Computed values

A neutral silver-on-calcium antisite in calcium silver fluoride (CaAgF3) (space group R3c, rhombohedral) (30-atom supercell) was studied in HSE, where its computed largest spacing between adjacent energy levels near the Fermi level equals 2.033 eV, its computed E_gap (HOMO-LUMO) equals 1.858 eV, its total magnetic moment per cell equals 1 μ_B and its max. atomic spin moment m_s equals 0.647 μ_B.

Within HSE, Co6GaAl5 intermetallic (space group Cmmm, orthorhombic) is found to have a DOS near E_F (about ±0.4 eV) of 0.269 states/eV per atom.

Within GGA-PBEsol, boron at the silicon position in O7 Si2 V2 (space group C2/m, monoclinic) (1 in every 6 substituted) is found to have a DOS near E_F (about ±0.4 eV) of 0.434 states/eV per atom, a spin polarisation of the electronic states near the Fermi level of 99.87 %, a total magnetic moment per cell of 11 μ_B and a max. atomic spin moment m_s of 1.532 μ_B.

Within r²SCAN, Co6BSiGe (space group P-6) is found to have a computed electronic band gap of 0.0 eV.

The (100) surface of Ba2GaSe (space group Cmcm) (9.4 Å film) was studied in r²SCAN, where its vacuum work function equals 2.0 eV.

Within HSE, the (10-10) surface of manganese iron silicide (MnFeSi) (space group P-62m, hexagonal) (21.8 Å thick) (remark: doubtful) is found to have a vacuum work function of 4.3 eV.

Within GGA-PBEsol, a neutral Al interstitial in Y2NiAl8 (space group P4/mmm) (33-atom cell) is found to have a DOS near E_F (about ±0.4 eV) of 0.380 states/eV per atom.

A neutral Si vacancy (next to 5 Si, 2 Ta and 3 W) in TaWSi4 (space group C2/m) (36-atom cell) was studied in GGA-PBEsol, where its DOS near E_F (about ±0.4 eV) equals 0.328 states/eV per atom.

Within GGA-PBEsol, ordered RbNa2As0.5P0.5 (space group Pmm2, orthorhombic) is found to have an average distance between As and its 6 nearest neighbours of 3.008 Å.

Within HSE, potassium at the tantalum position in ditantalum silicide (Ta2Si) (space group I4/mcm, tetragonal) (1 in every 16 substituted) is found to have an energy of substitution of 6.4 eV.

Within GAM, nitrogen at the oxygen position (4-fold site) in pyroxene NaMnGe2O6 (8.33% N doping) is found to have a total magnetic moment per cell of 7 μ_B and a max. atomic spin moment m_s of 3.804 μ_B.

Within HSE12, the (110) surface of Zr5In3 intermetallic (space group Fmmm, orthorhombic) (10.2 Å thick) is found to have a DOS near E_F (about ±0.2 eV) of 0.752 states/eV per atom.

Within GGA-PBEsol, nitrogen at the oxygen position (site 7 of 7) in Co1 Eu2 O14 S2 Te2 (space group P-1, triclinic) (1 in every 28 substituted) is found to have a total magnetic moment per cell of 25 μ_B and a max. atomic spin moment m_s of 6.245 μ_B.

Hg substituting for Al in AgAlTe2 (space group I-42d) (1 in 8) was studied in r²SCAN, where its energy of substitution equals 1.7 eV.

Within r2SCAN+D3(BJ), the (001) surface of barite (barium sulfate) (7.1 Å thick) is found to have a surface energy σ of 0.5 J/m^2.

Within r²SCAN, a neutral tellurium-on-selenium antisite (site 2 of 3) in ordered HfS0.75Se0.75Te0.5 (space group P1, triclinic) (24-atom supercell, referenced to the pure elements) (remark: doubtful: it includes the strain energy of another functional's geometry) is found to have a formation energy of 1.0 eV.

The (110) surface of Fe2Ni3Cu intermetallic (space group P4/mmm, tetragonal) (3.5 Å thick) was studied in GGA-PBEsol, where its magnetic moment per atom equals 1.3 Bohr magnetons per atom.

Within DFT-LDA, the (110) surface of Y5Te (space group P4/mmm) (8.0 Å film) (remark: doubtful: it includes the strain energy of another functional's geometry) is found to have a surface energy σ of 1.0 J/m^2.

Within PBEsol+DMFT, a neutral manganese-on-iridium antisite in Mn3Ir intermetallic (space group Pm-3m, cubic) (32-atom supercell) is found to have a largest long-lived d-shell local moment in the paramagnetic state of 3.706 μ_B and a highest instantaneous on-site magnetic moment of the d electrons of 3.841 μ_B.

Within HSE, the (110) surface of NbRhSb (space group F-43m) (8.7 Å film) is found to have a computed direct band gap of 0.427 eV and a max. atomic spin moment m_s of 0.000 μ_B.

Mg3Y2Cu2 intermetallic (space group Cmmm, orthorhombic) was studied in DFT-LDA, where its formation energy per atom equals -0.2 eV/atom.

Oxygen at the nitrogen position in B1 Cl1 N2 Zr1 (space group I-4m2, tetragonal) (1 in every 10 substituted) was studied in GGA-PBEsol (remark: doubtful), where its total magnetic moment per cell equals 0.230 μ_B and its max. atomic spin moment m_s equals 0.041 μ_B.

Within B1WC, a neutral native tellurium interstitial in ordered GaTe0.375Se0.125S0.5 (space group P1, triclinic) (32-atom supercell) is found to have a computed largest spacing between adjacent energy levels near the Fermi level of 1.372 eV and a computed E_gap (HOMO-LUMO) of 1.372 eV.

ordered Zn0.5Cd0.5Sn0.5Ge0.5As2 (space group P1, triclinic) was studied in MACE-MPA-0 (machine-learned potential), where its shear modulus (VRH average) equals 19.81 GPa, its Hill Young's modulus E_H equals 53.03 GPa, its maximum zone-centre vibrational frequency of the computational cell equals 237.2 cm-1, its mixing enthalpy with respect to P1 ZnCdGe2As4 and P1 ZnCdSn2As4 equals 4.053 meV atom⁻¹, its ν (Hill average) equals 0.338 and its speed of sound (longitudinal, polycrystalline) equals 3.924 km/s.

The (100) surface of CoPSe (space group Pca21) (11.0 Å film) was studied in HSE, where its computed electronic band gap equals 1.0 eV.

Ge2 Mo2 Ru3 Si3 (space group P2/m, monoclinic) was studied in r²SCAN, where its unit-cell parameter a equals 6.751 Å, its b-axis length equals 2.933 Å and its cell parameter along the c axis equals 6.795 Å.

Within TM, the neutral oxygen vacancy (site 1 of 4) in ordered Mg0.5Zn0.5SnO2 (space group Pm, monoclinic) (32-atom supercell, referenced to the pure elements) (remark: doubtful: it includes the strain energy of another functional's geometry) is found to have a formation energy of 4.2 eV.

Manganese at the titanium position in titanium rhodium arsenide (TiRhAs) (space group P31m, trigonal) (1 in every 9 substituted) was studied in r²SCAN, where its unit-cell parameter a equals 6.461 Å, its cell parameter along the c axis equals 3.736 Å, its average bond length at the dopant site (11 nearest neighbors) equals 2.820 Å and its per-atom volume change ΔV/V_0 equals 0.150 %.

Sr substituting for Rb in RbK2IrH6 (space group Fm-3m) (1 in 4) was studied in DD-RSH-CAM (remark: doubtful: differences from other cells or methods may come from unequal k-meshes, smearings or other settings), where its computed largest spacing between adjacent energy levels near the Fermi level equals 4.178 eV, its total magnetic moment per cell equals 0.000 μ_B and its max. atomic spin moment m_s equals 0.000 μ_B.

Within MACE-MPA-0 (machine-learned potential), manganese aluminum cadmium silicide (Mn3Al8CdSi) (space group Cm, monoclinic) (well-separated dopants) is found to have an E_int of the pair (< 0 for attraction) of 0.238 eV.

Within vdW-DF3-opt2, Br1 H4 Sb1 (space group P4/nmm, tetragonal) is found to have a bulk elastic modulus of 21 GPa.

Silver at the lead position (site 2 of 3) in magnesium lead tin sulfide (MgPb3SnS5) (space group Cm, monoclinic) (1 in every 9 substituted) was studied in r²SCAN, where its unit-cell parameter a equals 13.58 Å, its b-axis length equals 4.020 Å, its cell parameter along the c axis equals 10.17 Å, its average bond length at the dopant site (6 nearest neighbors) equals 2.889 Å and its per-atom volume change ΔV/V_0 equals -3.060 %.